Computed values

Q: What does LDA give for orthorhombic Y2Ni4ZnAs3 in #21?
A: The density of states within about 0.4 eV of the Fermi energy is 0.569 states/eV per atom.

Q: What does r²SCAN give for tetragonal Ti5InBi2 (100) in #140 (10.6 Å thick film)?
A: The density of states within about 0.2 eV of the Fermi energy is 1.043 states/eV per atom.

Task: estimate the GGA-PBEsol result for a Cu-for-Cr substitution (Cu_Cr) in cubic Cr3Si in #223 (substituted fraction x = 1/24).
Answer: density of states within about 0.4 eV of the Fermi energy 0.732 states/eV per atom

Q: What does r²SCAN give for Ruddlesden-Popper SrSm2Al2O7?
A: The maximum atom-resolved spin moment is 4.969 Bohr magnetons.

Q: What does r²SCAN give for orthorhombic Ru7CoAl8 in #65?
A: The density of states within about 0.4 eV of the Fermi energy is 0.696 states/eV per atom.

Task: estimate the GGA-PBEsol result for orthorhombic Fe6In2SnPb3 in #44 (remark: not the ground state).
Answer: mixing energy relative to Fe3InSn2 and Fe3InPb2 in the P6/mmm structure 3.614 meV per atom, VRH Poisson's ratio 0.269, v_L (polycrystal) 4.051 km/s, transverse elastic wave velocity in the polycrystal 2.279 km/s and θ_D from the mean sound velocity 287.4 K

Task: estimate the HISS+SOC result for monoclinic InGa4P4As in #8.
Answer: theoretical minimum vertical band gap 2.426 eV

Q: What does r²SCAN give for hexagonal Zr2PtPdGa2 (11-20) in #187 (4.5 Å thick film)?
A: The work function is 4.42 eV.